bare (101) surface of anatase TiO2, surface Ti atom (bonded to 5 O, and to O of the adsorbate; 0.9 Å below the adsorbate-free surface's top heavy atom; one of 2 alike) beside intact adsorbed W(CO)6, adsorbed at an areal density of 0.86/nm²
functional: r2SCAN ΔSCF on r2SCAN+rVV10 geometries
remark: its lab check passed, but had no case like this; less sure, as electrons probably drifted into a level that the hole pulls down; less sure for a transition metal in a compound
core-level Ti 2p3/2 binding-energy shift (relative to the substrate's own line): -0.13 eV
final-state (screening) part of the Ti 2p3/2 shift (relative to the substrate's own line): 0.19 eV